Q: What does r2SCAN+rVV10 give for PaSc$_2$K$_2$S$_6$ in #12?
A: The per-atom electron population of the occupied K(3p) states is 6.0, the occupied K 3p band center relative to the valence band maximum is -14.96 eV, the per-atom electron population of the occupied Sc(3d) states is 1.6, the per-atom electron population of the occupied Pa(6d) states is 2.5, the per-atom electron population of the occupied Pa(5f) states is 1.8 and the occupied Pa 5f band center relative to the valence band maximum is -1.44 eV.

Q: What does DFT-r2SCAN give for Ga$_4$Sr$_2$Ba in #71?
A: The per-atom electron population of the occupied Ba(5p) states is 6.0, the centre of gravity of the occupied Ba 5p states with respect to the Fermi energy is -13.44 eV, the per-atom electron population of the occupied Ga(4s) states is 1.3, the centre of gravity of the occupied Ga 4s states with respect to the Fermi energy is -5.94 eV, the per-atom electron population of the occupied Ga(4p) states is 2.7 and the centre of gravity of the occupied Ga 4p states with respect to the Fermi energy is -1.65 eV.

Task: estimate the DFT-r2SCAN result for InTl$_2$LiF$_6$ in #225.
Answer: per-atom electron population of the occupied Tl(6s) states 1.8, occupied Tl 6s band center relative to the valence band maximum -1.73 eV, per-atom electron population of the occupied Tl(6p) states 0.4, occupied Tl 6p band center relative to the valence band maximum -3.03 eV, per-atom electron population of the occupied In(5s) states 0.4 and occupied In 5s band center relative to the valence band maximum -5.32 eV

Task: estimate the DFT-r2SCAN result for Zn$_2$RhCa$_8$ in #12.
Answer: per-atom electron population of the occupied Rh(4d) states 9.1, centre of gravity of the occupied Rh 4d states with respect to the Fermi energy -1.81 eV, per-atom electron population of the occupied Zn(3d) states 10 and centre of gravity of the occupied Zn 3d states with respect to the Fermi energy -7.03 eV

Q: What does r2SCAN+rVV10 give for Ga$_4$InAgTe$_8$ in #5?
A: The per-atom electron population of the occupied Ag(4d) states is 9.9, the occupied Ag 4d band center relative to the valence band maximum is -3.74 eV, the per-atom electron population of the occupied In(5s) states is 1.1, the occupied In 5s band center relative to the valence band maximum is -6.35 eV, the per-atom electron population of the occupied In(5p) states is 1.7 and the per-atom electron population of the occupied Ga(4s) states is 1.2.

Q: What does r2SCAN+rVV10 give for C$_7$H$_6$S$_5$ in #2?
A: The per-atom electron population of the occupied C(2p) states is 3.2, the per-atom electron population of the occupied H(1s) states is 0.6, the occupied H 1s band center relative to the valence band maximum is -5.65 eV, the per-atom electron population of the occupied S(3p) states is 4.0 and the occupied S 3p band center relative to the valence band maximum is -4.44 eV.

Q: What does r2SCAN+rVV10 give for C17H11BrN2 in P-1?
A: The per-atom electron population of the occupied Br(4p) states is 5.0 and the occupied Br 4p band center relative to the valence band maximum is -2.97 eV.

Task: estimate the DFT-r2SCAN result for BiCo$_6$La$_{12}$ in #204.
Answer: per-atom electron population of the occupied La(5d) states 2.3, centre of gravity of the occupied La 5d states with respect to the Fermi energy -1.58 eV, per-atom electron population of the occupied La(4f) states 0.2, centre of gravity of the occupied La 4f states with respect to the Fermi energy -1.27 eV, per-atom electron population of the occupied Co(3d) states 7.9 and centre of gravity of the occupied Co 3d states with respect to the Fermi energy -1.72 eV

Task: estimate the r2SCAN+rVV10 result for Rb$_3$AsCl$_7$ in #127.
Answer: per-atom electron population of the occupied Rb(4p) states 6.0, occupied Rb 4p band center relative to the valence band maximum -9.47 eV, per-atom electron population of the occupied As(4s) states 1.7, occupied As 4s band center relative to the valence band maximum -10.85 eV, per-atom electron population of the occupied As(4p) states 2.3 and per-atom electron population of the occupied Cl(3p) states 5.5

Task: estimate the r2SCAN+U result for TiMn$_3$MgO$_8$ in #12.
Answer: per-atom electron population of the occupied Mn(3d) states 4.9, occupied Mn 3d band center relative to the valence band maximum -3.97 eV, per-atom electron population of the occupied Ti(3d) states 1.9, occupied Ti 3d band center relative to the valence band maximum -4.42 eV, per-atom electron population of the occupied O(2p) states 5.0 and occupied O 2p band center relative to the valence band maximum -3.65 eV

Task: estimate the r2SCAN+rVV10 result for AgSbSe2 in C2/c.
Answer: per-atom electron population of the occupied Ag(4d) states 9.8, occupied Ag 4d band center relative to the valence band maximum -3.63 eV, per-atom electron population of the occupied Sb(5s) states 1.9, occupied Sb 5s band center relative to the valence band maximum -8.67 eV, per-atom electron population of the occupied Sb(5p) states 2.5 and per-atom electron population of the occupied Se(4p) states 4.6

Task: estimate the r2SCAN+rVV10 result for C$_{17}$H$_{17}$NO$_3$ in #11.
Answer: per-atom electron population of the occupied C(2p) states 2.8, occupied C 2p band center relative to the valence band maximum -4.57 eV, per-atom electron population of the occupied H(1s) states 0.7, occupied H 1s band center relative to the valence band maximum -4.73 eV, per-atom electron population of the occupied O(2p) states 4.3 and occupied O 2p band center relative to the valence band maximum -4.28 eV

Task: estimate the DFT-r2SCAN result for VSr$_2$O$_4$Cl in #57.
Answer: per-atom electron population of the occupied V(3d) states 3.0, occupied V 3d band center relative to the valence band maximum -2.77 eV, per-atom electron population of the occupied O(2p) states 5.0, occupied O 2p band center relative to the valence band maximum -1.68 eV, per-atom electron population of the occupied Cl(3p) states 5.8 and occupied Cl 3p band center relative to the valence band maximum -1.01 eV

Task: estimate the DFT-r2SCAN result for AuNbTa$_3$ in #2.
Answer: per-atom electron population of the occupied Ta(5d) states 4.0, centre of gravity of the occupied Ta 5d states with respect to the Fermi energy -1.97 eV, per-atom electron population of the occupied Nb(4d) states 4.3, centre of gravity of the occupied Nb 4d states with respect to the Fermi energy -1.98 eV, per-atom electron population of the occupied Au(5d) states 9.4 and centre of gravity of the occupied Au 5d states with respect to the Fermi energy -5.58 eV

Task: estimate the r2SCAN+U result for SnFeZnLaO$_6$ in #7.
Answer: per-atom electron population of the occupied O(2p) states 5.1 and occupied O 2p band center relative to the valence band maximum -2.15 eV

Task: estimate the r2SCAN+U result for CrSc$_2$SbO$_8$ in #65.
Answer: per-atom electron population of the occupied Sb(5p) states 1.0, occupied Sb 5p band center relative to the valence band maximum -4.94 eV, per-atom electron population of the occupied O(2p) states 4.9 and occupied O 2p band center relative to the valence band maximum -2.73 eV